Computed values

Compound; Symmetry; Case; Theory; DOS near EF (about ±0.4 eV) [states/eV per atom]
Ti3AgCu4; Pmm2; neutral Cu monovacancy (VCu) (next to 4 Ag, 6 Cu and 2 Ti), 32-atom cell; v2-sregTM; 0.841
NbWS3Te; Pm; -; mBEEF; 0.442
Zn3Al2Si3N8; Pm; -; HSE06; 0.074
monoclinic tungsten diphosphide; -; Sb atom occupying a P lattice site (SbP) (6-fold site), 1 in 24; PBEsol; 0.323